| Crystal | Symmetry | Theory | Volume per atom [A^3/atom] |
|---|---|---|---|
| Mg3CdZn2O6 | Cm | DFT-PBEsol | 12.6 |
| Sr2SnPbO6 | P4/mmm | DFT-PBE | 14.8 |